transition-state theory on ωB97M-V//r2SCAN+rVV10 gives the reaction Ru(tmm)(CO)3 → Ru(tmm)(CO)2* + CO (Ru(tmm)(CO)3 = tricarbonyl(trimethylenemethane)ruthenium) at a full inhibitor layer of CF3COOH (bound by CF3COOH + NH2* → C2O2F3* + NH3; 3.4 per nm²), less one molecule per cell, on amorphous Si3N4 with 4.3×10¹⁴ cm⁻² NH2 and 4.3×10¹⁴ cm⁻² NH (cell footprint 1.16 nm², gas pressure set to 10 Pa) (remark: not checked against measurements; an unconfirmed saddle; its edge-sharing tetrahedra may be unusually reactive; one patch of a glass that a learned potential made; the slab has a lower form; with estimated vibrations) a log10 of the net rate per site in s⁻¹, ignoring competing reactions (150 °C) of -11.8, a log10 of the net rate per site in s⁻¹, ignoring competing reactions (250 °C) of -9.6 and a log10 of the net rate per site in s⁻¹, ignoring competing reactions (350 °C) of -8.0.
transition-state theory on rev-vdW-DF2//r2SCAN+rVV10 predicts that the reaction OH* + OctPO3H2 → C8H18O3P* + H2O (OctPO3H2 = octylphosphonic acid) on amorphous SiO2 film surface with an areal OH density of 4.1/nm² (cell footprint 2.90 nm², gas pressure set to 10 Pa) (remark: this method missed its lab check on sticking probabilities; one patch of a glass that a learned potential made; the slab has a lower form; with estimated vibrations) has a log10 of the net rate per site in s⁻¹, ignoring competing reactions (150 °C) of 0.3, a log10 of the net rate per site in s⁻¹, ignoring competing reactions (250 °C) of 1.0, a log10 of the net rate per site in s⁻¹, ignoring competing reactions (350 °C) of -0.1 and a log10 of the net rate per site in s⁻¹, ignoring competing reactions (450 °C) of -0.8.
transition-state theory on r2SCAN+rVV10 predicts that the reaction Ru(EtCp)(NC4H4) → Ru(EtCp)* + NC4H4* (Ru(EtCp)(NC4H4) = (ethylcyclopentadienyl)(pyrrolyl)ruthenium) at a full inhibitor layer of acetylacetone (enol) (bound by Hacac → C5H7O2* + ½ H2; 2.5 per nm²), less one molecule per cell, on bare Ru(0001) (1.57 nm² cell, gas at 10 Pa) (remark: not checked against measurements; the inhibitors move aside, over an unknown barrier; the product can fall back, so it assumes a further step that takes 1 s; with estimated vibrations) has a log10 of the net rate per site in s⁻¹, ignoring competing reactions (150 °C) of -0.4, a log10 of the net rate per site in s⁻¹, ignoring competing reactions (250 °C) of -0.6 and a log10 of the net rate per site in s⁻¹, ignoring competing reactions (350 °C) of -2.4.
transition-state theory on HSE06-D3(BJ)//r2SCAN+rVV10 predicts that the reaction O-[C2H5]* + MoO2Cl2 → O-MoOCl2(O[C2H5])* at a full inhibitor layer of iodoethane (bound by EtI + H* → C2H5* + HI; 4.5 per nm²), less one molecule per cell, on amorphous Al2O3 film surface with an areal OH density of 7.2/nm² (cell footprint 1.11 nm², gas pressure set to 10 Pa) (remark: not checked against measurements; one patch of a glass that a learned potential made; the slab has a lower form; with estimated vibrations) has a log10 of the net rate per site in s⁻¹, ignoring competing reactions (250 °C) of -17.0, a log10 of the net rate per site in s⁻¹, ignoring competing reactions (400 °C) of -13.4 and a log10 of the net rate per site in s⁻¹, ignoring competing reactions (550 °C) of -11.0.